DFT results

a-InGaZnO4 (cooling rate 270 K/ps), H atom (neighbours Zn at 1.69 Å (which has 4 O), In at 1.94 Å (5 O); nearest O at 2.39 and 2.48 Å) at an O vacancy with one H 3.0 Å away (charge 0; as H on metal; the missing O was bonded to 1 In, 1 Ga and 1 Zn; the metals nearest to the vacant site are Zn at 1.7 Å, In at 2.1 Å, Ga at 2.5 Å, Zn at 3.2 Å and Zn at 3.5 Å) by r2SCAN meta-GGA (remark: a learned potential made the glass; this form is never the stable one in HSE06) → s-orbital spin population in the atom's PAW sphere 0.003 electrons
amorphous gallium zinc oxide with an atomic Ga:Zn ratio of 2:1, Ga atom (neighbours O at 1.84, 1.84, 1.84 and 1.92 Å; nearest metal Ga at 3.03 Å; 4.82 Å from the defect) at an O vacancy (charge +1; the missing O was bonded to 2 Ga and 1 Zn; nearest metals Ga at 1.7 Å, Ga at 1.8 Å, Zn at 2.1 Å, Zn at 3.1 Å and Ga at 3.3 Å) by r2SCAN meta-GGA (remark: a learned potential made the glass; this form is never the stable one in HSE06) → s-orbital spin population in the atom's PAW sphere 0.005 electrons, p-orbital spin population in the atom's PAW sphere 0.002 electrons, atomic d spin population ρ_d within the PAW radius 0.001 electrons
amorphous In-Ga oxide (In:Ga = 2:1), O atom (neighbours Ga at 1.89 Å (which has 5 O), In at 2.18 Å (6 O), In at 2.24 Å (5 O), In at 2.26 Å (6 O); 3.58 Å from the defect) at an O vacancy holding one H (charge 0; as H on metal; the missing O was bonded to 2 In and 2 Ga; nearest metals In at 1.8 Å, Ga at 2.1 Å, In at 2.5 Å, Ga at 2.9 Å and In at 3.0 Å) by HSE06 on r2SCAN geometries (remark: a learned potential made the glass; it may ionize in a larger cell; this form is never the stable one in HSE06) → s-orbital spin population in the atom's PAW sphere 0.006 electrons, p-orbital spin population in the atom's PAW sphere 0.046 electrons
amorphous indium gallium oxide with an atomic In:Ga ratio of 1:2, In atom (neighbours O at 2.04, 2.05, 2.08 and 2.13 Å; nearest metal Ga at 3.12 Å; 5.6 Å from the defect) at an O vacancy (charge +1; the missing O was bonded to 1 In and 2 Ga; nearest metals Ga at 2.0 Å, In at 2.0 Å, Ga at 2.5 Å, Ga at 3.0 Å and Ga at 3.4 Å) by HSE06 on r2SCAN geometries (remark: a learned potential made the glass; this form is never the stable one in HSE06) → s-orbital spin population in the atom's PAW sphere 0.003 electrons, p-orbital spin population in the atom's PAW sphere 0.001 electrons, atomic d spin population ρ_d within the PAW radius 0.001 electrons
amorphous gallium zinc oxide with an atomic Ga:Zn ratio of 1:2, Zn atom (neighbours O at 1.91, 1.93, 2.11 and 2.48 Å; nearest metal Ga at 2.87 Å; 1.88 Å from the defect) at an O vacancy (charge +1; the missing O was bonded to 1 Ga and 2 Zn; nearest metals Ga at 1.6 Å, Zn at 1.9 Å, Zn at 2.1 Å, Ga at 2.9 Å and Zn at 3.4 Å) by LAK on r2SCAN geometries (remark: a learned potential made the glass; this form is never the stable one in HSE06) → s-orbital spin population in the atom's PAW sphere 0.003 electrons, p-orbital spin population in the atom's PAW sphere 0.024 electrons, atomic d spin population ρ_d within the PAW radius 0.026 electrons
amorphous In-Ga-Zn oxide (In:Ga:Zn = 2:3:1), O atom (neighbours Ga at 1.87 Å (which has 4 O), Ga at 1.90 Å (5 O), In at 2.16 Å (3 O); 2.65 Å from the defect) at an O vacancy with one H 2.3 Å away (charge 0; as H on metal; the missing O was bonded to 2 In and 1 Ga; the metals nearest to the vacant site are Ga at 1.7 Å, In at 1.8 Å, In at 2.5 Å, Ga at 2.9 Å and Zn at 3.1 Å) by r2SCAN meta-GGA (remark: a learned potential made the glass; this form is never the stable one in HSE06) → s-orbital spin population in the atom's PAW sphere 0.007 electrons, p-orbital spin population in the atom's PAW sphere 0.034 electrons
amorphous gallium zinc oxide with an atomic Ga:Zn ratio of 5:1, Ga atom (neighbours O at 1.86, 1.89 and 1.95 Å; nearest metal Ga at 3.07 Å; 1.87 Å from the defect) with the most spin in its sphere at an O vacancy (charge +1; the missing O was bonded to 3 Ga; nearest metals Ga at 1.9 Å, Ga at 2.1 Å, Ga at 2.9 Å, Ga at 3.0 Å and Zn at 3.5 Å) by HSE06 on r2SCAN geometries (remark: a learned potential made the glass; this form is never the stable one in HSE06) → s-orbital spin population in the atom's PAW sphere 0.141 electrons, p-orbital spin population in the atom's PAW sphere 0.113 electrons, atomic d spin population ρ_d within the PAW radius 0.006 electrons
amorphous indium zinc oxide with an atomic In:Zn ratio of 2:1, In atom (neighbours O at 2.09, 2.11, 2.16, 2.20 and 2.25 Å; nearest metal In at 3.20 Å; 3.62 Å from the defect) at an O vacancy with one H 3.6 Å away (charge 0; as H on metal; the missing O was bonded to 3 In; the metals nearest to the vacant site are In at 2.0 Å, In at 2.0 Å, In at 2.7 Å, In at 3.4 Å and In at 3.5 Å) by HSE06 on r2SCAN geometries (remark: a learned potential made the glass; it may ionize in a larger cell; this form is never the stable one in HSE06) → s-orbital spin population in the atom's PAW sphere 0.002 electrons, p-orbital spin population in the atom's PAW sphere 0.001 electrons, atomic d spin population ρ_d within the PAW radius 0.001 electrons